I41/a ZrGeO4(001) on Pca21 ZrO2(100) | r2SCAN+rVV10 with HSE06 band edges | VBM of ZrGeO$_4$ relative to ZrO$_2$: -0.381 eV | CBM of ZrGeO$_4$ relative to ZrO$_2$: -0.0593 eV
BaMoO$_4$ (001)/NaYS$_2$ (10$\bar{1}$4) heterointerface | r2SCAN+rVV10 with HSE06 band edges | VBM of BaMoO$_4$ relative to NaYS$_2$: -2.64 eV | CBM of BaMoO$_4$ relative to NaYS$_2$: -0.298 eV
GaAs (110)/BaO (100) heterointerface, fit 2 | r2SCAN+rVV10 with HSE06 band edges | VBM of GaAs relative to BaO: -0.365 eV | CBM of GaAs relative to BaO: -2.29 eV
I-42d CuAlTe2(001) on C2/m Ga2O3(100) | r2SCAN+rVV10 with HSE06 band edges | VBM of CuAlTe$_2$ relative to Ga$_2$O$_3$: 1.83 eV | CBM of CuAlTe$_2$ relative to Ga$_2$O$_3$: -0.226 eV
RbLaO$_2$ (10$\bar{1}$4)/trigonal La$_2$O$_3$ (01$\bar{1}$1) heterointerface | r2SCAN+rVV10 with HSE06 band edges | VBM of RbLaO$_2$ relative to La$_2$O$_3$: 0.235 eV | CBM of RbLaO$_2$ relative to La$_2$O$_3$: -0.294 eV
RbLaO$_2$ (0001)/cubic ZrO$_2$ (111) heterointerface | r2SCAN+rVV10 with HSE06 band edges | VBM of RbLaO$_2$ relative to ZrO$_2$: 3.92 eV | CBM of RbLaO$_2$ relative to ZrO$_2$: 3.67 eV
CrGeTe$_3$ (0001)/MoSe$_2$ (0001) heterointerface | r2SCAN+rVV10 with HSE06 band edges | VBM of CrGeTe$_3$ relative to MoSe$_2$: 0.289 eV | CBM of CrGeTe$_3$ relative to MoSe$_2$: -0.453 eV
Fdd2 Sr3P4(110) on Pa-3 PtP2(100) | r2SCAN+rVV10 with HSE06 band edges | VBM of Sr$_3$P$_4$ relative to PtP$_2$: 0.00193 eV | CBM of Sr$_3$P$_4$ relative to PtP$_2$: -0.255 eV